Computed values

Calculations on KCN₅O₂ [#9] with GLLB-SC yield a theoretical E_gap of 4.65 eV. With SCAN+rVV10, we obtain for Ta2Pt3 [Immm] a theoretical E_gap of 0.00 eV.